Task: estimate the r2SCAN+rVV10 shifted to the HSE06 gap result for Rb₂GdScS₄ (space group P-3m1, no. 164).
Answer: threshold energy for direct absorption of 1 per micrometer 3.53 eV, theoretical optical absorption onset relative to Eg 0.51 eV, threshold energy for direct absorption of 10 per micrometer 3.60 eV, linear absorption coefficient (direct transitions, 589 nm) 0.00 per μm and photovoltaic efficiency limit of a 0.5 μm film from direct optical transitions 1.4 %

Q: What does r2SCAN+rVV10 shifted to the HSE06 gap give for Ti(SO₄)₂ (titanium(IV) sulfate) (space group C2/m, no. 12)?
A: The threshold energy for direct absorption of 1 per micrometer is 3.99 eV, the theoretical optical absorption onset relative to Eg is 0.07 eV, the threshold energy for direct absorption of 10 per micrometer is 4.43 eV, the linear absorption coefficient (direct transitions, 589 nm) is 0.00 per μm and the photovoltaic efficiency limit of a 0.5 μm film from direct optical transitions is 0.0 %.